Calculations on tetragonal LuNb2Al4 in I4/mmm, no. 139 with r²SCAN+SOC yield an electronic density of states near the Fermi level (within about 0.2 eV) of 0.425 states/eV per atom.

Calculations on Hg2SSe in Pmmn (on the lattice of Cd2SSe) with PBEsol (remark: doubtful) yield an electronic density of states near the Fermi level (within about 0.2 eV) of 0.455 states/eV per atom.

With PBEsol, we obtain for VIr2Co in Pmmn an electronic density of states near the Fermi level (within about 0.2 eV) of 0.842 states/eV per atom.

With HSE06, we obtain for tetragonal Mg4LaAl3 in P4/mmm, no. 123 an electronic density of states near the Fermi level (within about 0.2 eV) of 0.334 states/eV per atom, a G_H of 30.54 GPa, an aggregate Young's modulus Y (VRH) of 75.95 GPa, an elastic stiffness coefficient c11 of 85.93 GPa, an elastic stiffness coefficient c12 of 30.25 GPa and an elastic stiffness coefficient c13 of 30.97 GPa.

Calculations on trigonal HfTi5C4 in P3m1, no. 156 (under 4 GPa pressure) with rev-vdW-DF2 yield an electronic density of states near the Fermi level (within about 0.2 eV) of 0.332 states/eV per atom.

Calculations on Eu3Mg4Y in P4/mmm with HSE06 yield an electronic density of states near the Fermi level (within about 0.2 eV) of 0.725 states/eV per atom, a spin polarization ratio near the Fermi energy of 16.22 %, a G_H of 15.50 GPa, an aggregate Young's modulus Y (VRH) of 38.29 GPa, an elastic stiffness coefficient c11 of 33.36 GPa and an elastic stiffness coefficient c12 of 19.76 GPa.

Calculations on rhombohedral Sn5C4O in R-3m, no. 166 with r²SCAN+D3(BJ) yield an electronic density of states near the Fermi level (within about 0.2 eV) of 0.183 states/eV per atom.

When unstrained PuSb (Fm-3m) is measured, the ordered moment is 0.63 μB (for Pu). With mBEEF, we obtain for rock salt PuSb (+2.25% (001) biaxial strain) an electronic density of states near the Fermi level (within about 0.2 eV) of 3.300 states/eV per atom, an average Fermi velocity of 0.804 10⁵ m/s, a spin polarization ratio near the Fermi energy of 95.70 %, a maximum spin magnetic moment on a single atom of 5.212 Bohr magnetons, an energy difference ΔE with respect to the unstrained lattice of 13.24 meV per atom and an average in-plane stress (tensile positive) of 2.936 GPa.

With BLYP, we obtain for orthorhombic Ti3Co2PdSi3 in Amm2, no. 38 an electronic density of states near the Fermi level (within about 0.2 eV) of 0.891 states/eV per atom.

Calculations on orthorhombic Ca4Pd3Zn in Pmm2, no. 25 with AM05 yield an electronic density of states near the Fermi level (within about 0.2 eV) of 0.482 states/eV per atom.

Calculations on hexagonal Hf2AlO in P63/mmc, no. 194 with r²SCAN+rVV10 yield an electronic density of states near the Fermi level (within about 0.2 eV) of 0.458 states/eV per atom.

With LAK, we obtain for rhombohedral PtCo3Ga4 in R3, no. 146 (at the lattice parameters of PtPd3Ga4) an electronic density of states near the Fermi level (within about 0.2 eV) of 0.418 states/eV per atom, a spin polarization ratio near the Fermi energy of -51.76 % and a maximum spin magnetic moment on a single atom of 1.622 Bohr magnetons.

With AM05, we obtain for cubic Cr7Sn in Pm-3, no. 200 an electronic density of states near the Fermi level (within about 0.2 eV) of 1.067 states/eV per atom.

Calculations on Ga5As2Sb3 in R3m with vdW-DF yield an electronic density of states near the Fermi level (within about 0.2 eV) of 0.049 states/eV per atom.

Calculations on orthorhombic ScPtNiCu in Pmmm, no. 47 with optB88-vdW yield an electronic density of states near the Fermi level (within about 0.2 eV) of 0.246 states/eV per atom and an average Fermi velocity of 3.662 10⁵ m/s.

With BLYP, we obtain for monoclinic Cu8AgAu in P2/m, no. 10 an electronic density of states near the Fermi level (within about 0.2 eV) of 0.279 states/eV per atom.

With OFR2, we obtain for monoclinic Zr2CoNiSi2 in C2/m, no. 12 (uniaxial ε_[100] = +1.5%, ε_⊥ = 0) an electronic density of states near the Fermi level (within about 0.2 eV) of 0.601 states/eV per atom.

With SCAN+rVV10, we obtain for trigonal ScTiSnN in P-3m1, no. 164 an electronic density of states near the Fermi level (within about 0.2 eV) of 0.476 states/eV per atom.

With PBEsol, we obtain for cubic Pt2Cu in Fd-3m, no. 227 an electronic density of states near the Fermi level (within about 0.2 eV) of 0.448 states/eV per atom.

Calculations on rhombohedral Sc4RuNi2Zn in R-3m, no. 166 with r²SCAN-L yield an electronic density of states near the Fermi level (within about 0.2 eV) of 0.603 states/eV per atom.

Calculations on BaMg2AgSi in I4mm (+3% biaxial strain in the (001) plane, other dimensions held) with PBEsol (remark: doubtful: the average over energy may be far from the value at the Fermi level itself, and can even change the other way) yield an electronic density of states near the Fermi level (within about 0.2 eV) of 0.451 states/eV per atom.

With r2SCAN, we obtain for CdSrCrSnO6 in F-43m (remark: doubtful: the average over energy may be far from the value at the Fermi level itself, and can even change the other way) an electronic density of states near the Fermi level (within about 0.2 eV) of 0.362 states/eV per atom.

Calculations on tetragonal CuFePb in P4/nmm, no. 129 (at the lattice parameters of CuFeSb) with r2SCAN yield an electronic density of states near the Fermi level (within about 0.2 eV) of 0.642 states/eV per atom, a spin polarization ratio near the Fermi energy of -48.15 % and a maximum spin magnetic moment on a single atom of 2.878 Bohr magnetons.

Calculations on hexagonal RuCo7 in P-6m2, no. 187 with r²SCAN+rVV10 yield an electronic density of states near the Fermi level (within about 0.2 eV) of 0.851 states/eV per atom, a spin polarization ratio near the Fermi energy of -60.23 % and a maximum spin magnetic moment on a single atom of 1.930 Bohr magnetons.

Calculations on orthorhombic ZrTe3Se in Ama2, no. 40 with r2SCAN yield an electronic density of states near the Fermi level (within about 0.2 eV) of 0.166 states/eV per atom, a G_H of 24.06 GPa, an aggregate Young's modulus Y (VRH) of 57.34 GPa, a ν_H of 0.191, a longitudinal sound velocity v_l (polycrystalline) of 3.252 km s⁻¹ and a polycrystalline shear wave velocity of 2.009 km s⁻¹.

Calculations on hexagonal MnCoP in P-62m, no. 189 (at the lattice parameters of MnRhP) with optB88-vdW yield an electronic density of states near the Fermi level (within about 0.2 eV) of 0.642 states/eV per atom, a spin polarization ratio near the Fermi energy of -51.85 % and a maximum spin magnetic moment on a single atom of 3.191 Bohr magnetons.

With r²SCAN+rVV10, we obtain for tetragonal Ag8Pb in I4/mmm, no. 139 (remark: doubtful: the k-mesh, or the interpolation on it, may be too coarse) an electronic density of states near the Fermi level (within about 0.2 eV) of 0.215 states/eV per atom.

With r2SCAN, we obtain for monoclinic W2Co2NiRh in C2, no. 5 (+0.8% (001) biaxial strain) an electronic density of states near the Fermi level (within about 0.2 eV) of 0.955 states/eV per atom, an energy difference ΔE with respect to the unstrained lattice of 2.773 meV per atom and an average in-plane stress (tensile positive) of 4.268 GPa.

With revTPSS, we obtain for ZrTiVN3 in P3m1 (+0.8% biaxial strain in the (0001) plane) an electronic density of states near the Fermi level (within about 0.2 eV) of 0.529 states/eV per atom, an energy difference ΔE with respect to the unstrained lattice of 1.530 meV per atom and an average in-plane stress (tensile positive) of 3.561 GPa.

Calculations on tetragonal Nb2RuPt3Si4 in P-4m2, no. 115 (under 15 GPa pressure) with PBEsol yield an electronic density of states near the Fermi level (within about 0.2 eV) of 0.506 states/eV per atom.

Calculations on tetragonal Sc2Ni4AlSi3 in P-4m2, no. 115 (+3.38% shear, axes [110] and [001]) with vdW-DF-C09 yield an electronic density of states near the Fermi level (within about 0.2 eV) of 0.573 states/eV per atom.

Calculations on rhombohedral MgTi3Ru4 in R-3m, no. 166 (+2% (0001) biaxial strain) with SCAN+rVV10 yield an electronic density of states near the Fermi level (within about 0.2 eV) of 0.623 states/eV per atom.